Simulation summary

| crystal | system | theory | remark | lattice constant (fixed at the monolayer value) [Å] | ΔV (top vacuum − bottom vacuum) [mV] | 2D polarization Pz (+z upward, normal to the layers) [pC/m] |
|---|---|---|---|---|---|---|
| a 6-layer stack of WSe2 in AbA BcB AbA CaC AbA BcB stacking | sites lettered from the bottom, anions in capitals | rev-vdW-DF2 | not checked against measurements | 3.299 | -53.6 | -0.475 |